Simulation summary

Compound & Case & Method & Remark & Saddle-point energy with respect to the gaseous reactant [eV] \\
\hline
reaction HCOOH* → CHOH* + O* on Ru(10$\bar{1}$5) precovered with 1.2 DMPD per nm² & 1.69 nm² cell, dmpd: 2,4-dimethylpentadienyl & r2SCAN+rVV10//rev-vdW-DF2 & the same calculation in rev-vdW-DF2 missed its lab check on clean surfaces' barriers; any barrier to entering the layer is left out & -0.56 \\